Calculated properties

missing O atom with 2 H atoms added, near the boundary of amorphous Al2O3 on amorphous InGaZn4O7, 2.2 Å into the amorphous InGaZn4O7 from interface 1; HISS (remark: one site in one model; the glass itself may hold the carrier; the same calculation in HSE06 missed its lab check); +2/0 trap level above the valence band edge of amorphous InGaZn4O7 2.91 eV
H interstitial near the amorphous HfO2/amorphous InGaZn4O7 interface, 3.9 Å into the amorphous InGaZn4O7 from interface 2, bonded to 1 O at charge +1, bonded to 2 Zn at charge -1; HSE (remark: one site in one model; one charge is only metastable; this method missed its lab check); +1/-1 trap level above the valence band edge of amorphous InGaZn4O7 3.54 eV; trap depth below the conduction band of amorphous InGaZn4O7, +1/-1 transition -1.07 eV; +1/-1 trap level above the valence band edge of amorphous HfO2 3.57 eV; trap depth below the conduction band of amorphous HfO2, +1/-1 transition 1.98 eV